Simulation summary

According to BEEF-vdW, Ga2 Hg2 Sr1 [P4/nmm] (remark: doubtful: it includes the strain energy of another functional's geometry) has an enthalpy of formation of -0.19 eV/atom.
At the SCAN+rVV10 level, Cd1 Cu2 Nd2 [Immm] shows a density of electronic states g(E) within roughly 0.2 eV on either side of the Fermi level of 1.314 states/eV per atom, a spin polarisation in the vicinity of the Fermi level of 52.89 % and a maximum site-projected spin moment of 2.937 μ_B.
At the PBEsol+SOC level, chromium thiochloride (CrSCl) [Pmmn] shows a maximum site-projected spin moment of 2.896 μ_B and a highest atom-resolved orbital moment m_L in absolute value of 0.025 μ_B.
At the hybrid DFT (HSE06) level, Cl4 H2 Si2 [P21/c] shows a calculated energy gap of 5.78 eV.
At the DFT (r2SCAN) level, In4Ga3P3As4 [R3m] (at 4.5 GPa) shows a calculated lowest direct band-gap energy E_dir of 0.582 eV.
At the rev-vdW-DF2 level, WMo3Se8 [P-6m2] shows a volume of 20.5 Å3/atom.
According to DFT (r2SCAN), scheelite lutetium vanadate ((001) plane strained biaxially by +1.6%) (remark: doubtful) has a reciprocal of the direction-averaged inverse hole effective mass of 2.215 mₑ.
According to HSE06+D3(BJ), Hf3 S2 Se6 V1 [P3m1] has a magnetic moment of 0.08 Bohr magnetons per atom.
According to rSCAN, Ba2 La1 O6 Sb1 [R-3] ((0001) plane strained biaxially by -0.5%) has an effective mass of electrons of 0.67 mₑ.
According to HSEsol, Au1 Co1 Ga2 La1 [P4/nmm] has a calculated energy gap of 0.00 eV.
At the hybrid DFT (HSE06) level, Ba1 Ca2 F1 Ga1 O4 [I4/mcm] ((001) plane strained biaxially by -2%) shows a calculated energy gap of 6.12 eV.
At the DFT (LDA) level, ordered TiSe1.5Te0.5 [P-6m2] shows a density of electronic states g(E) within roughly 0.4 eV on either side of the Fermi level of 0.685 states/eV per atom.
According to hybrid DFT (HSE06), Be1 Cd5 S2 Te4 [P3m1] has a calculated energy gap of 1.07 eV.
At the DFT-PBEsol level, Au3 Bi1 Co2 In2 [Pmm2] (external pressure of 4 GPa) shows a calculated energy gap of 0.00 eV.
According to DFT (r2SCAN), Mg2 Pb3 S2 Se3 [Imm2] (uniaxial [100] strain of +1.5%) has a volume of 25.2 Å3/atom.
At the r2SCAN+rVV10 level, Pt4ZrSTe9 [Cm] shows an average first-shell bond length around the Pt site of 2.672 Å.
According to DFT-PBEsol, Co2 Fe5 Ni1 [R3m] has an enthalpy of formation of 0.04 eV/atom.
At the DFT (LDA) level, thallium(I) hexafluoroantimonate (TlSbF6) [R-3] shows an aggregate compressional wave velocity V_P of 2.926 km s⁻¹, a transverse sound velocity v_t of the polycrystalline aggregate of 1.488 km s⁻¹ and an elastic-constant Debye temperature T_D of 204.8 K.
At the DD-RSH-CAM level, Ag3 As2 Cs1 Rb2 [R-3m] ((0001) plane strained biaxially by -1.5%) shows a calculated energy gap of 2.17 eV.
At the PET-OMAD-S (machine-learned potential) level, scheelite strontium tungsten oxide [I41/a] shows a volume of 14.4 Å3/atom.
According to PET-OMAD-S (machine-learned potential), Al5 Ga3 N7 P1 [P3m1] has a lowest zone-center optical phonon frequency (negative if imaginary) of 59.26 cm⁻¹.
According to MACE-MPA-0 (machine-learned potential), ordered In0.5Al0.5WO4 [P-3m1] has a K_0 of 44 GPa.
According to BEEF-vdW, Nb1 Ru3 Ta1 [Cmcm] has a density of electronic states g(E) within roughly 0.4 eV on either side of the Fermi level of 0.722 states/eV per atom.
At the PET-OMat-S (machine-learned potential) level, Hf2 In1 Mn1 [P4/mmm] shows a K_0 of 109 GPa.